First-principles data

Task: estimate the r2SCAN+rVV10 result for a free-standing (100) film of 6 cation layers cut from body-centred tetragonal (P42/mnm) GaN (indexed with a = 5.5 Å, b = 5.5 Å, c = 3.2 Å, no adsorbates) (remark: this method missed its lab check).
Answer: interlayer relaxation between cation layers 1 and 2 relative to the bulk (numbered from the surface, averaged over both faces) -4.2 %, interlayer relaxation between cation layers 2 and 3 relative to the bulk (numbered from the surface, averaged over both faces) -1.0 % and interlayer relaxation between cation layers 3 and 4 relative to the bulk (numbered from the surface, averaged over both faces) -0.5 %

Task: estimate the HSE06 on r2SCAN geometries result for an O atom (bonded to 3 In at 1.99 to 2.11 Å) in amorphous In-Zn mixed oxide with a molar In-to-Zn ratio of 5:1 (non-defective cell, melt-quench realization 1) (remark: such values missed their lab check; a learned potential made the glass).
Answer: ¹⁷O quadrupolar coupling constant C_Q 5.02 MHz

Task: estimate the harmonic transition-state theory on optB88-vdW//rev-vdW-DF2 result for the reaction chd* → cyclo[CH2CHCHCHCHCH]* + H* on Si-terminated Mo3Si(110) (chd: 1,3-cyclohexadiene) (remark: the same calculation in rev-vdW-DF2 missed its lab check on barriers).
Answer: decadic logarithm of the forward rate coefficient in s⁻¹ at 200 °C 4.9, decadic logarithm of the forward rate coefficient in s⁻¹ at 300 °C 6.4, decadic logarithm of the forward rate coefficient in s⁻¹ at 400 °C 7.3, log10 kb (s⁻¹ per site, unit coverages) at 300 °C 8.1 and log10 of the reactive sticking probability at 300 °C -0.3

Q: What does RPBE on r2SCAN+rVV10 geometries give for Ta single atom + V_S(top) in free-standing 1T-PtS2 monolayer (remark: the same calculation in r2SCAN+rVV10 missed its lab check; a lower state that displaces an atom of the sheet isn't counted; a site away from the opening is lower)?
A: The E_sheet + E_free atom − E_sheet+atom at the most stable site is 7.13 eV.

Q: What does ωB97M-V/C-PCM//B3LYP-D4 give for the cleavage of the Si–O bond by aqueous F⁻ in the Si(OH)F2-OSiH3 cluster model of SiO2 (no further explicit waters, etchant at 1 mol/L, associative path) (remark: this method missed its lab check; with so few waters the separated reactants lie too high, so the etchant seems too reactive)?
A: The ΔG‡ at 25 °C (maximum rise in G from the reactants or any prior minimum) is 94.7 kJ mol⁻¹ and the decadic logarithm of the Eyring–Polanyi rate per bond in s⁻¹ at 25 °C with etchant at 1 mol dm⁻³ is -3.8.

Q: What does PBE0-D3(BJ) give for the gas-phase reaction [BH2(OEt)]2 → 2 BH2(OEt) (remark: not checked against measurements)?
A: The ΔH_diss at 298 K is 54.6 kJ mol⁻¹ and the reaction entropy change at 298 K, 1 bar is 205 J/(mol K).

Task: estimate the r2SCAN with semicore states result for the 108 O atoms in amorphous In-Ga mixed oxide with a molar In-to-Ga ratio of 2:1 (non-defective cell, melt-quench realization 2) (remark: such values missed their lab check; a learned potential made the glass).
Answer: mean absolute ¹⁷O quadrupolar coupling constant C_Q over all sites 3.39 MHz, ¹⁷O QCC C_Q (mean magnitude over the 45 oxygen atoms coordinated to 3 metal centers) 4.65 MHz and ¹⁷O QCC C_Q (mean magnitude over the 61 oxygen atoms coordinated to 4 metal centers) 2.52 MHz

Task: estimate the r²SCAN result for an O atom (bonded to 1 In, 2 Ga and 1 Zn at 1.84 to 2.43 Å) in amorphous phase of InGaZnO4 (3 K/ps quench) (non-defective cell, melt-quench realization 4) (remark: such values missed their lab check; a learned potential made the glass).
Answer: ¹⁷O quadrupolar coupling constant C_Q 3.52 MHz and EFG asymmetry parameter η 0.40

Task: estimate the LC-ωPBE-D3(BJ)/SMD//B3LYP-D4 result for the Y-O bond-breaking step in the wet etch of Y(OH)2(H2O)-OSi(OH)3 (cluster model of Y silicate) by aqueous H2O2 (O-O bond retained) (microsolvated by 3 additional H2O, etchant at 1 M, associative route (new group binds the metal first), not the lowest identified) (remark: this method missed its lab check; the metal has fewer neighbors than in many solids, so may react far more easily than its film; the metal may hold too few waters; ωB97M-V's barriers on metals are below measured ones; forms with a further bridge, which can be much lower, were left out).
Answer: ΔG‡ at 25 °C (maximum rise in G from the reactants or any prior minimum) 51.4 kJ mol⁻¹

Task: estimate the PBEsol ΔSCF on r2SCAN+rVV10 geometries result for a C atom (bonded to 3 H and O) of intact adsorbed MeOH on uncovered (111) face of aluminum (adsorption density 0.91 nm⁻²) (remark: its lab check passed, but had no case like this).
Answer: C 1s core-level binding energy (CLBE, Fermi-level reference, aligned to one measured peak) 287.02 eV

Task: estimate the B2GP-PLYP-D3(BJ)//ωB97X-D3(BJ) result for the gas-phase dissociative electron attachment e⁻ + HfF(NMe2)2 → HfF(NMe2)⁻ + NMe2 (remark: not checked against measurements).
Answer: thermochemical threshold at 0 K 3.55 eV

Q: What does r²SCAN give for a Ga atom (bonded to 4 O and 1 H; to 4 O without the defect; 1.80 Å from the defect) at interstitial H (charge -1; as H on metal; nearest metals Zn at 1.6 Å, Ga at 1.8 Å, Zn at 2.8 Å, Zn at 2.9 Å and Ga at 2.9 Å) in a-InGaZnO (In:Ga:Zn = 1:3:2) (remark: such values missed their lab check; a learned potential made the glass; usually not the lowest form at this charge)?
A: The C_Q (e²qQ/h) of ⁷¹Ga is -13.6 MHz and the EFG asymmetry parameter η is 0.30.

Q: What does PBEsol (partly with r2SCAN force constants) + T-matrix give for a Sn-for-Al substitution in α-aluminum oxide (in the q = +1 charge state) (remark: not checked against measurements; the defect's scattering is probably a little low; a weak resonance can come from the cell's size)?
A: The frequency of resonant phonon scattering is 4.5 THz.

Q: What does HSE give for O vacancy with added N near the amorphous HfO2/amorphous In2O3 interface (distance from interface 1 into the amorphous HfO2: 5.4 Å) (remark: one site in one model; includes a wider rearrangement of the stack; this method missed its lab check)?
A: The E(+3/+1) − EV, with EV of amorphous In2O3 is 1.54 eV and the E(+1/-1) − EV, with EV of amorphous In2O3 is 1.88 eV.

Q: What does binary-encounter-Bethe (BEB) theory on Hartree-Fock orbitals with an ωB97M-V threshold give for gaseous La(SiH3)3 (name: tris(silyl)lanthanum) (remark: not checked against measurements; Hartree-Fock's electronic state may differ from DFT's)?
A: The total electron-impact ionization cross section Q_ion(70 eV) is 20.0 Å², the total electron-impact ionization cross section Q_ion(100 eV) is 18.3 Å², the total electron-impact ionization cross section Q_ion(200 eV) is 13.3 Å², the total electron-impact ionization cross section Q_ion(500 eV) is 7.32 Å² and the total electron-impact ionization cross section Q_ion(1000 eV) is 4.32 Å².

Task: estimate the harmonic transition-state theory on r2SCAN+rVV10//rev-vdW-DF2 result for the surface reaction SiH4* → SiH3* + H* over Ru(0001) in the presence of 2.5 adsorbed acac groups per nm² (1.59 nm² cell, acac: acetylacetonate) (remark: the same calculation in rev-vdW-DF2 missed its lab check on clean surfaces' barriers; may be too fast, as any rise to the separated fragments isn't counted).
Answer: log10 kb (s⁻¹ per site, unit coverages) at 300 °C 9.4